WRe2N3 [P4/mmm, no. 123], rich: N by r²SCAN -> surface energy of the lowest termination of the easiest face at the N-rich limit 1.33 J/m², work function of the lowest termination of the easiest face at the N-rich limit 4.57 eV
Re7CN2 [P63/mmc] by r²SCAN -> surface energy of the lowest termination of the easiest face at the N-rich limit 1.33 J/m², work function of the lowest termination of the easiest face at the N-rich limit 6.75 eV